MS-B86bl run on TiPdSi (space group P-62m), (10-10) surface, 9.2 Å film finished: workfunction = 4.26 eV
r2SCAN run on Ga2Zn2Au7 (space group Imm2), (0 1 0) surface, 12.4 Å thick film finished: workfunction = 4.77 eV
BLYP run on CuRhZrSi2 (space group I-4m2), (1 0 0) surface, 7.5 Å thick film finished: workfunction = 4.09 eV
optPBE-vdW run on SnHf4C2Se (space group P-6m2), (11-20) surface, 8.4 Å thick film finished: workfunction = 3.93 eV